MACE-MPA-0 (machine-learned potential) run on Ni4SnSb [P4mm], +3% shear strain between [001] and [110] finished: total energy per atom referenced to zero strain = 0.558 meV per atom, shear stress σs = 0.418 GPa
PET-OMat-S (machine-learned potential) run on MoNi5Al4 [P4/mmm], +1.5% biaxial strain in the (001) plane finished: total energy per atom referenced to zero strain = 1.878 meV per atom, ⟨σ∥⟩ (tension positive) = 1.645 GPa
PET-MAD-S 1.6 (machine-learned potential) run on La4AsPTe2 [Pmm2], -2% biaxial strain in the (001) plane finished: total energy per atom referenced to zero strain = 8.453 meV per atom, ⟨σ∥⟩ (tension positive) = -2.235 GPa
MACE-MPA-0 (machine-learned potential) run on Ca2ZnSb2 [C2/m], +2% biaxial strain in the (010) plane, other dimensions held finished: total energy per atom referenced to zero strain = 5.621 meV per atom, ⟨σ∥⟩ (tension positive) = 1.554 GPa
r²SCAN+D4 run on NiAs-type BaO [P63/mmc], -1% biaxial strain in the (10-10) plane finished: total energy per atom referenced to zero strain = 2.003 meV per atom, ⟨σ∥⟩ (tension positive) = -1.382 GPa
PET-MAD-S 1.6+D3(BJ) (machine-learned potential) run on Ag2CdSnTeS2Se [Cm], +1.2% uniaxial strain along [010] finished: total energy per atom referenced to zero strain = 0.395 meV per atom, σ_uniaxial (tensile > 0) = 0.407 GPa
PET-OMAD-S (machine-learned potential) run on Sr3Sc2O6 [I4/mmm], +4.5% shear strain between [100] and [001] finished: total energy per atom referenced to zero strain = 4.079 meV per atom, shear stress σs = 2.078 GPa
PET-MAD-S 1.6 (machine-learned potential) run on SnSiGeO6 [P1], +2.4% biaxial strain in the (010) plane, other dimensions held finished: total energy per atom referenced to zero strain = 3.814 meV per atom, ⟨σ∥⟩ (tension positive) = 1.658 GPa
r²SCAN run on SnO2 [Fd-3m], +4.5% shear strain between [110] and [001] finished: total energy per atom referenced to zero strain = 7.307 meV per atom, shear stress σs = 3.486 GPa
SevenNet-l3i5 (machine-learned potential) run on LaTaN2O [Fmmm], -3% uniaxial strain along [100] finished: total energy per atom referenced to zero strain = 10.61 meV per atom, σ_uniaxial (tensile > 0) = -8.025 GPa
PET-OMat-S (machine-learned potential) run on HfZr2VN4 [Cm], +1.5% uniaxial strain along [100], other dimensions held finished: total energy per atom referenced to zero strain = 3.037 meV per atom, σ_uniaxial (tensile > 0) = 5.704 GPa
r²SCAN+D3(BJ) run on C6N4 [P21/c], +0.8% biaxial strain in the (010) plane finished: total energy per atom referenced to zero strain = -0.039 meV per atom, ⟨σ∥⟩ (tension positive) = 0.140 GPa
GGA-PBEsol run on La2InO2 [I4/mmm], -0.8% biaxial strain in the (001) plane finished: total energy per atom referenced to zero strain = 0.903 meV per atom, ⟨σ∥⟩ (tension positive) = -0.651 GPa
r²SCAN run on Ga8P4As3Sb [P3m1], +2% uniaxial strain along [11-20] finished: total energy per atom referenced to zero strain = 3.047 meV per atom, σ_uniaxial (tensile > 0) = 2.291 GPa
EAM (force field) run on Fe2Pd3Ni3 [Pmmm], -3% biaxial strain in the (001) plane, other dimensions held finished: total energy per atom referenced to zero strain = 25.43 meV per atom, ⟨σ∥⟩ (tension positive) = -11.44 GPa
r²SCAN run on Sr2ScTaO6 [P4/mmm], +1.5% uniaxial strain along [001], other dimensions held finished: total energy per atom referenced to zero strain = 2.482 meV per atom, σ_uniaxial (tensile > 0) = 4.282 GPa
EAM (force field) run on Ta7Co [Pm-3], +0.75% biaxial strain in the (001) plane finished: total energy per atom referenced to zero strain = 1.879 meV per atom, ⟨σ∥⟩ (tension positive) = 2.244 GPa
MACE-MPA-0+D3(BJ) (machine-learned potential) run on C16H10ZnN4S4 [C2], -1% biaxial strain in the (010) plane (remark: doubtful: it relaxed to a cell whose proportions differ from the given one's by over 8%) finished: total energy per atom referenced to zero strain = 0.132 meV per atom, ⟨σ∥⟩ (tension positive) = -0.196 GPa
mBEEF run on In6N4PAs [P3m1], +2% biaxial strain in the (0001) plane (remark: doubtful) finished: total energy per atom referenced to zero strain = 6.715 meV per atom
r²SCAN run on Ga4Al2PSb5 [R3], -4.5% biaxial strain in the (10-10) plane finished: total energy per atom referenced to zero strain = 44.95 meV per atom, ⟨σ∥⟩ (tension positive) = -5.717 GPa
r²SCAN run on Cs2PdS2 [Cmc21], -2.4% biaxial strain in the (100) plane finished: total energy per atom referenced to zero strain = 8.285 meV per atom, ⟨σ∥⟩ (tension positive) = -1.817 GPa
GGA-PBEsol run on Ag2CdSiSe2Te2 [Fmm2], +1% biaxial strain in the (001) plane finished: total energy per atom referenced to zero strain = 0.732 meV per atom, ⟨σ∥⟩ (tension positive) = 0.441 GPa
MACE-MPA-0 (machine-learned potential) run on RuWMoO8 [Cm], -0.75% biaxial strain in the (100) plane finished: total energy per atom referenced to zero strain = 2.173 meV per atom, ⟨σ∥⟩ (tension positive) = -2.534 GPa
r²SCAN run on FeGa3 [P42/mnm], +4.5% shear strain between [100] and [001] finished: total energy per atom referenced to zero strain = 8.793 meV per atom, shear stress σs = 4.023 GPa
GFN1-xTB (tight binding) run on Ir8Ni [I4/mmm], -0.75% uniaxial strain along [100] finished: total energy per atom referenced to zero strain = 0.594 meV per atom, σ_uniaxial (tensile > 0) = -1.756 GPa
GGA-PBEsol run on W3MoCu2Al10 [P4/mmm], -0.5% biaxial strain in the (001) plane finished: total energy per atom referenced to zero strain = 0.914 meV per atom, ⟨σ∥⟩ (tension positive) = -1.965 GPa
rev-vdW-DF2 run on Ga8TeSe4S3 [P3m1], -2.4% biaxial strain in the (0001) plane, other dimensions held finished: total energy per atom referenced to zero strain = 11.59 meV per atom, ⟨σ∥⟩ (tension positive) = -3.151 GPa
GGA-PBEsol run on stannite-type Cu2HgSnTe4, -2.4% uniaxial strain along [001] finished: total energy per atom referenced to zero strain = 1.734 meV per atom, σ_uniaxial (tensile > 0) = -0.756 GPa
r²SCAN run on Cu5Ge [C2/m], -3.6% biaxial strain in the (100) plane, other dimensions held (remark: doubtful) finished: total energy per atom referenced to zero strain = 39.05 meV per atom
PET-MAD-S 1.6 (machine-learned potential) run on ordered Sn0.5Ge1.5Pb3 [I-4m2], +1.5% biaxial strain in the (001) plane finished: total energy per atom referenced to zero strain = 2.594 meV per atom, ⟨σ∥⟩ (tension positive) = 0.769 GPa
PET-OMat-S (machine-learned potential) run on 15R-ZnS [R3m], +1.5% uniaxial strain along [0001] finished: total energy per atom referenced to zero strain = 1.680 meV per atom, σ_uniaxial (tensile > 0) = 1.768 GPa
HSE run on Fe3Pt12Al [P4/mmm], +0.75% biaxial strain in the (001) plane (remark: doubtful) finished: total energy per atom referenced to zero strain = 1.485 meV per atom, ⟨σ∥⟩ (tension positive) = 2.194 GPa